We ran PET-OMAD-S (machine-learned potential) on ordered LaInTe0.5Se1.5 (Pm, no. 6) and found that its arithmetic mean of the Voigt and Reuss shear moduli is 27.61 GPa, its Hill Young's modulus EH is 70.85 GPa, its ν_VRH is 0.283, its longitudinal acoustic velocity (polycrystalline average) is 3.688 km/s, its transverse sound velocity vt of the polycrystalline aggregate is 2.029 km/s and its elastic-constant Debye temperature TD is 224.4 K.
When Rb2MnI4 (I4/mmm) (-0.75% biaxial strain in the (001) plane) is calculated with optB86b-vdW+U, the largest single-site spin moment (m_max) is 4.583 μB.
When Cd6SSeTe4 (Cm, no. 8) is calculated with SevenNet-0 (machine-learned potential), the compression modulus is 37 GPa.
We ran r²SCAN on Ag2BiBr3Cl3Na (P1, no. 1) and found that its mean separation ⟨d⟩ between chlorine and its 4 closest neighbors is 2.822 Å.